Simulation summary

When CoSi2 [No. 225] (fluorite, sheared on the (001) plane in the [100] direction, all other stresses relaxed to zero) is calculated with DFT (r2SCAN), the strain energy at 1.4% shear strain is 0.8 meV/atom, the strain energy at 3.5% shear strain is 4.8 meV/atom and the strain energy at 7% shear strain is 18.2 meV/atom.
When hydrogen in an interstitial position in zinc-blende Si0.5Ge0.5 (an ordered alloy, charge -1, C3v symmetry, local vibrational mode: the 3rd highest of 3, mostly of atoms other than the defect's H, 2-fold degenerate) is calculated with DFT (r2SCAN), the wave number within the harmonic approximation is 428 1/cm and the ω_harm (64-site cell, 1 k-point) is 425 1/cm.
We ran HSE06 (partly with r2SCAN force constants) + T-matrix and Boltzmann transport on silicon-site zinc in 4H-SiC (4H crystal, h site of the Si sublattice, uncharged defects, spin 2S = 2, n_def = 1×10²⁰ cm⁻³, mean over all directions) (remark: the same calculation in r2SCAN missed its lab check; leaves out scattering by the defect's spin or reorientation; rough, as its electronic state depends on the k-points) and found that its 200 K lattice thermal conductivity is 272 W/mK, its 400 K lattice thermal conductivity is 127 W/mK and its 600 K lattice thermal conductivity is 88.6 W/mK.
We ran DFT (PBEsol) on the band of the Hf-O stretch of OH bonded to Hf (mixed with the torsion of OH bonded to Hf; one mode per cell) at the reacting site before the step O-H* + SiMe3(NMe2) → O-SiMe3* + HNMe2 on hydroxylated monoclinic HfO2(-111), with 2.3 terminal OH and 2.3 bridging OH per nm² (1.3 nm² cell) and found that its average length of the stretching bonds is 2.049 Å.
When the oxygen vacancy near the interface between nitrided SiO2 and the polar faces of 4H-SiC (defect 0.9 Å deep in amorphous SiO2 from interface no. 1, nitridated SiO2 on the Si face of (0001) 4H-SiC, at a site bound to 2 Si) is calculated with DFT (r2SCAN) (remark: one site in one model; shallow levels aren't counted), the stable charge state across the 4H-SiC band gap is 0.00 e.
When the etch reaction LaCl3(s) + 2 CH4(g) → LaCl(CH3)2(g) + 2 HCl(g) of LaCl3(s) [P63/m] is calculated with ωB97M-V//r2SCAN+rVV10 (remark: only r2SCAN+rVV10 has a lab check's verdict), the overall ΔE per removed atom is 9.33 eV.
When a surface Al atom (bonded to 3 N; 0.9 Å below the adsorbate-free surface's top heavy atom) beside reacted NF3 (split into N (on N) and 3 × F (on Al)) on clean AlN(10-10) (adsorption density 1.08 nm⁻²) is calculated with r2SCAN on r2SCAN+rVV10 geometries (remark: other products may be lower), the net Bader charge of the aluminum atom in the ground state is 2.35 e and the Bader charge of Al with the core hole (hole charge included) is 2.53 e.
When an O atom (bonded to 3 In and 1 Zn at 1.95 to 2.31 Å) in a-InGaZnO (In:Ga:Zn = 5:1:3) (non-defective cell, melt-quench realization 2) is calculated with HSE06 on r2SCAN geometries (remark: such values missed their lab check; a learned potential made the glass), the ¹⁷O quadrupolar coupling constant C_Q is 1.83 MHz.
When the reaction Al(CH3)3* + RuCl4* → Al(CH3)3Cl* + RuCl3* on Al-terminated RuAl(100) is calculated with RPBE//rev-vdW-DF2 (remark: close to its periodic image, so may depend on the cell's size; further bonds break past the saddle), the transition-state energy relative to the separately adsorbed reactants is 0.98 eV.
We ran DFT (r2SCAN) on In migration by the interstitial mechanism in diamond cubic Si [Fd-3m] (path: the lowest for long-range travel, charge +1) (remark: a rival form or path lies close; this method missed its lab check) and found that its lowest eigenvalue of the saddle-point elastic dipole tensor relative to the orientation-averaged ground state (positive for lattice expansion) is -2.2 eV, its second-largest eigenvalue of the migration dipole tensor P_sad − ⟨P_gs⟩, ground state averaged over its orientations, positive sign for dilation is 3.0 eV and its max. principal value of the migration dipole tensor, transition state minus orientational average of the ground state (> 0 for expansion) is 5.0 eV.
We ran B3LYP-D4/C-PCM with 12 explicit outer waters on aqueous [Ti(C4H6NO4)(OH)3(H2O)] (octahedral, singlet, ligand bound by 1 amine N and 1 carboxyl O, protonated at carboxyl O; ligand, in any protonation state: L-aspartate) and found that its average distance from titanium to the coordinated carboxyl oxygen is 2.053 Å, its avg. d(Ti–N_amine) is 2.242 Å, its average Ti–OH bond length is 1.844 Å, its average Ti–O_w bond distance is 2.290 Å, its number of hydrogen bonds donated to outer-sphere water molecules is 5 and its number of hydrogen bonds accepted from outer-sphere water molecules is 7.
When a Zn atom (bonded to 4 O; 3.32 Å from the defect) at an O vacancy holding one H (charge -1; as H on metal; the missing O was bonded to 2 Ga and 1 Zn; nearest metals Ga at 1.9 Å, Zn at 1.9 Å, Ga at 2.4 Å, Zn at 3.2 Å and Ga at 3.3 Å) in a-GaZnO (Ga:Zn = 1:1) is calculated with DFT (r2SCAN) (remark: such values missed their lab check; a learned potential made the glass; metals trap two of the electrons, and in HSE06 such forms are almost never as stable as charge +1), the zinc-67 quadrupolar coupling C_Q is -26.3 MHz and the η_Q is 0.69.